[r²SCAN] tetragonal VO2 (vanadium oxide) [I4/mmm]: density ρ = 1.960 g/cm³, avg. NN distance rNN = 1.768 Å, cell length a = 9.850 Å, cell parameter along the c axis = 5.794 Å, average nearest-neighbor distance at the 4-coordinate V site = 1.769 Å [experiment: VO2 (monoclinic, P21/c): density = 4.65 g/cm³ (X-ray density)]